[DFT (PBEsol)] monoclinic GeSi2N4 (Pm, monoclinic), -1.6% [100] uniaxial strain: calculated lowest direct band-gap energy E_dir = 3.796 eV
[DFT (PBEsol)] Co2AgPd (P2/m), +0.5% uniaxial strain along [001]: magnetic moment = 0.93 μB/atom
[DFT (PBE)] rock-salt SiC (Fm-3m, cubic): mean density of states in a window of roughly ±0.2 eV centred on E_F = 0.151 states/eV per atom, mean carrier speed at the Fermi energy = 4.964 10⁵ m/s, E − E(P63mc) = 736.1 meV per atom
[DFT (PBEsol)] monoclinic IrCoNi2Si4 (Pm, monoclinic), +2.4% (001) biaxial strain: mean density of states in a window of roughly ±0.2 eV centred on E_F = 0.353 states/eV per atom, strain energy per atom = 13.24 meV per atom, mean in-plane stress σ_∥ (positive = tensile) = 7.080 GPa